- RhPd5 [Cmmm]: r²SCAN V/N 15 Å³/atom
- Ga3 In3 S2 Te4 [Cm, no. 8]: r²SCAN+D3(BJ) V/N 31 Å³/atom
- intermetallic CoNiCu [P3m1, no. 156]: LDA density of electronic states g(E) within roughly 0.2 eV on either side of the Fermi level 1.102 states/eV per atom, average vF 2.908 10⁵ m/s, spin polarization P close to the Fermi level -66.41 %, maximum local spin moment 1.571 Bohr magnetons
- Cs2 Se3 Sn1 Te1 Zn1 [Cm, no. 8]: HSE06 calculated direct gap Eg,dir 2.498 eV, harmonic mean of the directional hole effective masses 0.632 m₀